DFT results

According to harmonic transition-state theory on rev-vdW-DF2, the reaction RhCl(PF3)2* → RhCl(PF3)* + PF3* on Rh(111) precovered with 7.6 CO per nm² (1.57 nm² cell) (remark: this method missed its lab check on clean surfaces' barriers; the barrier may be too high, as the path starts above the reactants' lowest state; an earlier saddle may be higher; may be too fast, as any rise to the separated fragments isn't counted) has a decadic logarithm of the forward rate coefficient in s⁻¹ at 200 °C of 8.0, a decadic logarithm of the forward rate coefficient in s⁻¹ at 300 °C of 8.8, a decadic logarithm of the forward rate coefficient in s⁻¹ at 400 °C of 9.3 and a log10 of the reactive uptake coefficient at 300 °C, excluding site blocking by the layer of 0.0. At the harmonic transition-state theory on rev-vdW-DF2 level, (CH3)3CNH2(ads) → CH3C(CH2)(CH3)NH2(ads) + H(ads) on acetylacetonate-covered Ru(0001) (2.5 ligands/nm²) (1.59 nm² cell, acac: acetylacetonate) (remark: this method missed its lab check on clean surfaces' barriers; may be too fast, as any rise to the separated fragments isn't counted) shows a decadic logarithm of the forward rate coefficient in s⁻¹ at 200 °C of 8.8, a decadic logarithm of the forward rate coefficient in s⁻¹ at 300 °C of 9.4 and a decadic logarithm of the forward rate coefficient in s⁻¹ at 400 °C of 9.9. According to harmonic transition-state theory on RPBE//rev-vdW-DF2, the reaction Ir(CO)2* → Ir(CO)* + CO* on Ir(100) (remark: DFT didn't follow the whole path) has a decadic logarithm of the forward rate coefficient in s⁻¹ at 200 °C of 10.6, a decadic logarithm of the forward rate coefficient in s⁻¹ at 300 °C of 10.9, a decadic logarithm of the forward rate coefficient in s⁻¹ at 400 °C of 11.2 and a log10 of the reverse reaction rate per site in s⁻¹ at unit coverages and 300 °C of 9.1. At the harmonic transition-state theory on r2SCAN+rVV10//rev-vdW-DF2 level, the reaction Si2H6* → 2 SiH3* on Mo(321) precovered with 10.8 F per nm² (1.11 nm² cell) (remark: the same calculation in rev-vdW-DF2 missed its lab check on clean surfaces' barriers; an adsorbate has partly split; an adsorbed state may be short-lived; it may split as it lands; the layer rearranges into a higher form than its reference, and a lower one may exist; the barrier may be too low, as DFT didn't follow the whole path) shows a decadic logarithm of the forward rate coefficient in s⁻¹ at 200 °C of 4.2, a decadic logarithm of the forward rate coefficient in s⁻¹ at 300 °C of 5.8 and a decadic logarithm of the forward rate coefficient in s⁻¹ at 400 °C of 6.8.